C11H12N4O8Zn2 (space group P-1)
functional: HSE06 hybrid DFT
computed energy gap: 3.2 eV

CoPt3O6 (space group Cmmm)
functional: HSE06 hybrid DFT
computed energy gap: 1.3 eV

Tl6Br5F (space group C2/m)
functional: HSE06 hybrid DFT
computed energy gap: 2.4 eV

PdPt6Ag (space group Amm2)
functional: r2SCAN meta-GGA
computed energy gap: 0.0 eV

C30H22N2S6 (space group P-1)
functional: r2SCAN+rVV10
computed energy gap: 0.2 eV

Y3AsS6 (space group Cmc21)
functional: HSE06 hybrid DFT
computed energy gap: 2.5 eV

C3H6Br2Cu2N6 (space group P21/m)
functional: HSE06 hybrid DFT
computed energy gap: 4.1 eV

AgCuHgGeS4 (space group I-4)
functional: HSE06 hybrid DFT
computed energy gap: 1.0 eV

ScZn3P3 (space group P63/mmc)
functional: HSE06 hybrid DFT
computed energy gap: 0.8 eV

Eu2ZnSi2O7 (space group P-421m)
functional: r2SCAN meta-GGA
computed energy gap: 0.0 eV

Mn(BF4)F (space group C2/c)
functional: HSE06 hybrid DFT
computed energy gap: 6.1 eV

CuCr4O12 (space group C2)
functional: HSE06 hybrid DFT
computed energy gap: 1.5 eV

PdPt7Cu4 (space group P-3m1)
functional: r2SCAN meta-GGA
computed energy gap: 0.0 eV

K3BiP2S8 (space group P212121)
functional: r2SCAN+rVV10
computed energy gap: 2.2 eV

CsMnZrSe3 (space group Cmcm)
functional: r2SCAN+rVV10
computed energy gap: 0.0 eV

Sr2CuF6 (space group Cmce)
functional: HSE06 hybrid DFT
computed energy gap: 5.5 eV

Tb6IrBr10 (space group P-1)
functional: r2SCAN+rVV10
remark: 4f levels left out
computed energy gap: 0.1 eV

Tl3Ni2PaO6 (space group C2/m)
functional: HSE06 hybrid DFT
computed energy gap: 1.3 eV

SrCa2Ti2O7 (space group P42/mnm)
functional: HSE06 hybrid DFT
computed energy gap: 3.6 eV

RaMgF4 (space group Cmc21)
functional: HSE06 hybrid DFT
computed energy gap: 8.8 eV

V2CrPt9 (space group P4/mmm)
functional: r2SCAN meta-GGA
computed energy gap: 0.0 eV

RbCaCuF6 (space group Imma)
functional: HSE06 hybrid DFT
computed energy gap: 3.6 eV

cubic Bi2Sn2O7
functional: GW (G₀W₀@r2SCAN)
computed energy gap: 4.0 eV
experiment: Bi2Sn2O7 (phase not stated): optical gap 2.75 eV (Tauc plot, hydrothermal powder, UV-vis diffuse reflectance)

K5AsS4F2 (space group Amm2)
functional: r2SCAN+rVV10
computed energy gap: 2.3 eV

Rb3LaNp2O9 (space group P-3m1)
functional: r2SCAN meta-GGA
computed energy gap: 2.0 eV

MnCoAl12 (space group Amm2)
functional: r2SCAN meta-GGA
computed energy gap: 0.0 eV

ordered Rb0.5K0.5F3 (space group C2/m)
functional: r2SCAN meta-GGA
computed energy gap: 1.1 eV

Ag2ScNpO6 (space group P21/c)
functional: r2SCAN meta-GGA
computed energy gap: 0.7 eV

FeCoNiIr (space group Pmmm)
functional: r2SCAN meta-GGA
computed energy gap: 0.0 eV

TlMnVSe3 (space group Cmcm)
functional: HSE06 hybrid DFT
computed energy gap: 0.1 eV

La4PtAgAu2 (space group R-3m)
functional: r2SCAN meta-GGA
computed energy gap: 0.0 eV

CaGeTe2 (space group R-3m)
functional: HSE06 hybrid DFT
computed energy gap: 2.1 eV